DFT results

With ωB97M-V//ωB97X-D3(BJ), we obtain for the gas-phase dissociative ionization e⁻ + TiCl3(OPh) → TiCl2(OPh) + Cl⁺ + 2 e⁻ (remark: not checked against measurements) a 0 K thermochemical threshold energy of 16.74 eV. With ωB97M-V//PBE0-D3(BJ), we obtain for the gas-phase reaction SnCl3I → SnCl3 + I a bond dissociation enthalpy at 298 K of 225.4 kJ/mol, a ΔG_rxn at 298 K and 1 bar of 185 kJ/mol, a ΔG_rxn at 500 K and 1 bar of 156 kJ/mol and a ΔG_rxn at 700 K and 1 bar of 127 kJ/mol. With scalar-relativistic r2SCAN, we obtain for an isolated pair of neutral Si and Hf atoms (lowest electronic state found, classical scattering by the repulsive part of the potential, Hf striking Si at rest, by laboratory energy) (remark: not checked against measurements) a nuclear stopping cross-section Sn(E) at E = 736 eV of 678 eV Å², a nuclear stopping cross-section Sn(E) at E = 2207 eV of 1240 eV Å², a nuclear stopping cross-section Sn(E) at E = 7355 eV of 2120 eV Å² and a nuclear stopping cross-section Sn(E) at E = 22066 eV of 3240 eV Å². Calculations on a Cl atom (bonded to Hf, and to Al of the surface; one of 2 alike) of intact adsorbed HfCl4 on pristine am-Al2O3 surface (adsorbed at a surface density of 0.90 × 10¹⁴ per cm²) with HSE06 ΔSCF on r2SCAN+rVV10 geometries (remark: not checked against measurements; one small patch, and a learned potential made the glass; at best metastable, as a reacted form is lower) yield a Cl 2p3/2 core-electron binding energy shift (ΔCEBE) relative to Cl bound to Hf in an isolated HfCl4 molecule of -0.73 eV. With LC-ωPBE-D3(BJ)/SMD//B3LYP-D4, we obtain for the aqueous cleavage of the Si-O bond of Si(CH3)-O at a corner of the cage Si4O6, whose other corners bear H (a cluster model of a low-k organosilicate) by HF with H3O⁺ (reactants plus 3 explicit H2O, preformed etchant complex conc. 1 M, associative mechanism) (remark: this method missed its lab check) a complexation free energy at 25 °C (reactant complex minus separated reactants) of 34.0 kJ/mol, a G(adduct intermediate) − G(separated reactants) at 25 °C of 72.0 kJ/mol, a ΔG_TS2 (Si-O breaking + 2 H transfers, T = 25 °C, relative to the free reactants) of 76.4 kJ/mol and a free energy of the product complex with respect to the isolated reactants at 25 °C of -44.5 kJ/mol. With scalar-relativistic CCSD(T), we obtain for an isolated pair of neutral Cl and Zn atoms (lowest electronic state found, relative to the separate atoms) (remark: not checked against measurements) an interaction energy at a separation of 0.2 Å of 9616.1 eV, an interaction energy at a separation of 0.25 Å of 5981.7 eV, an interaction energy at a separation of 0.3 Å of 3858.1 eV, an interaction energy at a separation of 0.35 Å of 2592.6 eV, an interaction energy at a separation of 0.4 Å of 1819.0 eV and an interaction energy at a separation of 0.45 Å of 1326.7 eV. With PBEsol (partly with r2SCAN force constants) + T-matrix and Boltzmann transport, we obtain for an interstitial magnesium atom in zinc-blende GeSi (ordered host, 1×10²⁰ defects per cm³ in charge state +2, excluding free-carrier scattering) (remark: the same calculation in r2SCAN missed its lab check on dopants that give free carriers; the real, disordered material conducts heat much less well) a phonon thermal conductivity at 200 K of 110 W/m·K, a phonon thermal conductivity at 400 K of 56.7 W/m·K and a phonon thermal conductivity at 600 K of 38.3 W/m·K. Calculations on an O atom (neighbours Zn at 1.98 Å (which has 4 O), Zn at 2.00 Å (4 O), In at 2.04 Å (4 O); 3.4 Å from the defect) at interstitial H (charge -1; as H on metal; nearest metals Zn at 1.6 Å, In at 2.0 Å, Zn at 3.0 Å, Ga at 3.1 Å and Zn at 3.2 Å) in amorphous 5:1:6 indium-gallium-zinc oxide with LAK on r2SCAN geometries (remark: such values missed their lab check; a learned potential made the glass; usually not the lowest form at this charge) yield an electric quadrupole coupling constant C_Q of the O-17 nucleus of -5.09 MHz and a ηQ of 0.64.